DFT results

r2SCAN+rVV10 predicts that the band of the torsion of CH3 bonded to N (mixed with the skeletal bend at N bonded to two C and Si; one mode per cell) at the reacting site after the step Hf-O-H* + SiH(NMe2)3 → Hf-O-SiH(NMe2)2* + HNMe2 (earlier: HfCl4 binds at O-H and loses Cl as HCl, then H2O replaces the grafted group's Cl with OH, releasing HCl (three times)) on α-cristobalite SiO2(101) with 4.9 single silanols per nm² (1.6 nm² cell) (remark: not checked against measurements; the product may have lower forms) has an IR intensity per cell from the dynamic dipole normal to the surface of 1.2 km/mol.

rev-vdW-DF2//r2SCAN+rVV10 predicts that the reaction H2O(g) → OH* + H* (dissociative adsorption; OH goes to the Ga atom and H to the P atom) at two bonded surface atoms (bare Ga and bare P) on clean (110) GaP (1.25 nm² supercell) (remark: r2SCAN+rVV10 missed its lab check on barriers) has a transition-state energy above the adsorbed reactants of 1.46 eV, an E(TS) − E(separated reactants) of 0.51 eV and a backward energy barrier of 1.19 eV.

HSE06 predicts that Os incorporated on the Ti sublattice (Os_Ti) in rutile titania (#136) (charge 0, spin 1, about D2h symmetry, nucleus: O with 1 Os at 1.95 Å and 2 Ti at 2.00 Å, 1.95 Å from the atom with the most spin, mean of 2 alike) has a smallest-magnitude principal value of the ¹⁷O hyperfine tensor of -1.58 MHz, a ¹⁷O HFC principal value A_ii (second largest in magnitude) of -7.03 MHz, a largest-magnitude principal value of the ¹⁷O hyperfine tensor of 8.47 MHz and a core-polarisation term of the isotropic ¹⁷O HFCC of 5.75 MHz.

r²SCAN predicts that GaAs (F-43m) at a substitutional Hg doping level of 3.4×10²⁰ cm⁻³ (Ga-site dopant fraction x = 1.56%) (periodic neutral impurities, r2SCAN lattice of the undoped host, spin-orbit coupling neglected) (remark: not checked against measurements) has a theoretical undoped host band gap of 0.925 eV.

HISS predicts that the P_Si substitution at a Si dangling-bond site with two N and one O neighbours, near the Si2N2O/Si(001) interface (3.5 Å into the a-Si2N2O from interface 1) (remark: one site in one model; shallow levels aren't counted) has a stable charge q for E_V ≤ E_F ≤ E_C of Si of 0.00 e.

DD-RSH-CAM predicts that interstitial W in Al4Sb3As (P-43m) (an ordered alloy) has a nearest-neighbour W–Al distance, charge state +2 of 2.71 Å and a nearest-neighbour W–Al distance, charge state 0 of 2.67 Å.

DD-PBE0 on HSE06 geometries gives Hg incorporated on the Ti sublattice (Hg_Ti) in tetragonal strontium titanium oxide (#140) (charge -1, spin 1/2, about C1 symmetry, nucleus: Hg with 6 O at 2.09 to 2.26 Å, part of the defect and with the most spin) (remark: this charge is never the stable one; some of the distortion may be the host's own) a spin density integrated over the atom's Voronoi cell of 0.267 electrons.

r2SCAN+rVV10 predicts that an unsupported (101) nanosheet comprising 8 cationic layers of orthorhombic Pca21-ZrO2 (polar along c, peroxide formed by adding 1 O to each face of the 37 Å² cell) (remark: not checked against measurements; it may have no barrier to the lower form; only metastable) has a polar displacement in the middle of the film as a fraction of the bulk value, along the bulk displacement direction of 49 %, an in-plane cation–anion polar displacement magnitude δ_∥ at the film center of 0.136 Å and a polar cation shift u_⊥ w.r.t. anions (film center, toward the + face) of 0.065 Å.

LC-ωPBE-D3(BJ)/SMD//B3LYP-D4 predicts that the reaction of HF with Ge(OH)–OGeOH (model compound for GeO) that cleaves the Ge–O linkage in aqueous solution (3 added explicit waters, c(etchant) = 1 mol/L, along the associative path) (remark: this method missed its lab check; rough, as its top isn't a saddle) has an activation free energy at 25 °C (largest rise from the reactants or any earlier minimum) of 25.1 kJ mol⁻¹ and a log₁₀(k_TST/s⁻¹) per bond (25 °C, [etchant] = 1 M) of 8.4.

r2SCAN+rVV10 gives a free-standing (011) film of 5 cation layers cut from polar orthorhombic (Pmn21) HfO2 (indexed on a 3.4 × 5.1 × 3.8 Å cell, with 1 HF taken up on each face per 43 Å² cell, faces named by its polarization as cut) (remark: not checked against measurements; the film left that phase as it relaxed, and what it became depends on the search) a mean length of the bonds from OH to its 2 coordinating metal ions at the positive polar termination of 2.16 Å and an average Bader charge q_B of OH bridging 2 cations on the positively polarised face of -0.66 e.

r2SCAN on HSE06 geometries gives Mg on Al's site in theta-Al2O3 (C2/m) (charge 0, spin 1/2, on the Al site with 6 O at a mean 1.93 Å, about C1 symmetry, nucleus: Al with 4 O at 1.73 to 1.83 Å, 1.83 Å from the atom with the most spin) (remark: HSE06, which gave the structure, may spread the hole too far) a quadrupole coupling constant C_Q(²⁷Al) of 8.63 MHz and a spin density integrated over the atom's Voronoi cell of -0.005 electrons.

GGA-PBEsol predicts that the Σ51 (117)[1-10] symmetric tilt grain boundary in fcc Cu (uniaxial strain along the GB normal at 0 K with no lateral strain, 48-site bicrystal supercell, shortest dimension 2.5 Å, 12 Å between GBs, E_cut = 450 eV, zero strain at the clean bicrystal length, positive in tension) (remark: not fully relaxed) has an axial stress at an applied strain of 18.75% of 12.5 GPa, an axial stress at an applied strain of 19.5% of 12.3 GPa and an axial stress at an applied strain of 21% of 13.2 GPa.

optB88-vdW on rev-vdW-DF2 geometries predicts that an ordered monolayer of the amine C8H19N (R-NH2 → RNH2*, R = octyl) on adsorbate-free rutile-type SnO2(110) (remark: this kind of calculation missed its lab check; sensitive to the slab's thickness; at one density or more, not every molecule is bonded to the surface) has a surface coverage that minimizes the energy per molecule (out of 2.33, 3.11 and 4.66) of 2.33 molecules/nm².

r²SCAN predicts that an In atom (bonded to 4 O; to 5 O without the defect; 2.63 Å from the defect) at an O vacancy (charge +2; the missing O was bonded to 3 In and 1 Ga; nearest metals In at 2.3 Å, Ga at 2.4 Å, In at 2.6 Å, In at 2.8 Å and In at 3.8 Å) in amorphous In-Ga-O with In:Ga = 1:1 (remark: such values missed their lab check, which had only other elements; a learned potential made the glass) has a C_Q(¹¹⁵In) of 259 MHz and an asymmetry parameter of the nuclear quadrupole interaction of 0.28.

r²SCAN predicts that a Ga atom (bonded to 5 O; 3.06 Å from the defect) at an O vacancy holding one H (charge -1; as H on metal; the missing O was bonded to 3 Ga; nearest metals Ga at 1.7 Å, Ga at 1.7 Å, Ga at 2.0 Å, Ga at 3.3 Å and Ga at 3.3 Å) in amorphous Ga2O3 (remark: not checked against measurements; a learned potential made the glass; metals trap two of the electrons; without the cell's charged background, about 0.2 eV higher per unit of positive charge; with the core hole its sign may differ) has a Ga 1s BE shift (initial state only) vs. mean Ga BE of the defect-free film of -0.54 eV and a ΔE_B(Ga 1s, initial state) with respect to the same site in the defect-free cell of -0.13 eV.

ωB97M-V/C-PCM//B3LYP-D4 predicts that the Si(SiH3)3-H cluster (silicon model) with its Si-H bond oxidized by H2O2 and HF in aqueous solution (3 extra waters included explicitly, relative to the preassociated etchant at 1 M, single-step oxidation path) (remark: this method missed its lab check) has an activation free energy at 25 °C (largest rise from the reactants or any earlier minimum) of 152.8 kJ mol⁻¹ and a lg(k/s⁻¹) per bond from Eyring theory at 25 °C and c(preassociated etchant) = 1 mol/L of -14.0.